DFT results

According to r2SCAN, Co3GaN (Pm-3m, cubic) has a formation energy of -0.08 eV atom⁻¹.

At the r²SCAN+rVV10 level, ordered Mg0.75Cd0.25Se (P-43m, cubic) shows a formation energy of -1.27 eV atom⁻¹.